DFT results

Q: What does r2SCAN give for the (11-20) surface plane of AlBSb2 (R3m) (film 6.0 angstroms in thickness)?
A: The work function φ is 4.11 eV.

Q: What does AM05 give for the (001) surface plane of iron trigallide (P42/mnm) (film 13.1 angstroms in thickness) (remark: doubtful)?
A: The work function φ is 4.30 eV.

Q: What does PET-OMat-S (machine-learned potential) give for a neutral V(Tl) center in TlAlTi6N2 (Fm-3m) (40-atom supercell, elemental reference states)?
A: The formation enthalpy is 1.77 eV.

Task: estimate the PBE result for the (001) surface plane of manganese disulfide (Pa-3) (film 11.0 angstroms in thickness).
Answer: D(E) averaged from about 0.2 eV below to about 0.2 eV above E_F 0.529 states/eV per atom, spin polarisation in the vicinity of the Fermi level -93.75 % and maximum local spin moment 2.845 Bohr magnetons

Q: What does revPBE give for a neutral Hf vacancy in HfOS (P213) (24-atom cell) (remark: doubtful)?
A: The cell spin magnetic moment is 0.200 Bohr magnetons and the maximum local spin moment is 0.050 Bohr magnetons.

Task: estimate the PBEsol result for the (010) surface plane of barium pernitride (C2/c) (film 8.7 angstroms in thickness).
Answer: work function φ 1.83 eV

Q: What does WC give for Y2Si3N4O3 (P-421m)?
A: The theoretical E_g is 2.70 eV.

Task: estimate the PW91 result for the (001) surface of BeHg2Zn (P21) (6.3 Å film) (remark: doubtful: it includes the strain energy of another functional's geometry).
Answer: E_surf 0.22 J/m^2

Q: What does PBEsol give for a Co(Ni) center (site 1 of 2) in TiNi2MnO6 (R3) (on 1 of 8 sublattice sites) (remark: doubtful)?
A: The cell spin magnetic moment is 4.999 Bohr magnetons.

Q: What does PBE+D3(BJ) give for the (11-20) surface plane of CuPt-ordered GaP0.5As0.5 (R3m) (film 7.8 angstroms in thickness)?
A: The electron affinity is 4.01 eV.

Q: What does r2SCAN+D3(BJ) give for a Zr(Sc) center in scandium chloride (R-3) (12.5% Zr doping)?
A: The cell spin magnetic moment is 0.998 Bohr magnetons and the maximum local spin moment is 0.581 Bohr magnetons.

Task: estimate the PBEsol result for a neutral N(i) center in wurtzite aluminum nitride (-0.5% biaxial (0001) strain, 36-atom supercell, N-rich conditions).
Answer: formation enthalpy 4.74 eV